{"compound": "zinc-blende SiGe", "space_group": "F-43m", "system": "niobium-for-silicon substitution (Nb_Si), an ordered alloy, charge -1, spin 1, about Td symmetry, nucleus: Ge with 3 Si at 2.38 Å and 1 Nb at 2.53 Å, 2.53 Å from the atom with the most spin, mean of 4 alike", "method": "r²SCAN on HSE06 geometries", "remark": "the isotropic part lacks core polarization", "⁷³Ge isotropic HF parameter a [MHz]": 12.7, "⁷³Ge axial hyperfine parameter b (defined by A∥ = a + 2b) [MHz]": 0.42}
{"compound": "diamond-cubic Ge", "system": "fluorine–vacancy complex (F_i–Va_Ge), at the measured lattice, charge 0, spin 1/2, about Cs symmetry, nucleus: Ge with 3 Ge at 2.46 to 2.57 Å and 1 F at 2.82 Å, 3.75 Å from the atom with the most spin, mean of 2 alike", "method": "PBEsol on HSE06 geometries", "remark": "sensitive to the k-mesh; rough, as it's sensitive to the k-mesh; the isotropic part lacks core polarization", "⁷³Ge isotropic HF parameter a [MHz]": -19.6, "⁷³Ge axial hyperfine parameter b (defined by A∥ = a + 2b) [MHz]": 0.31}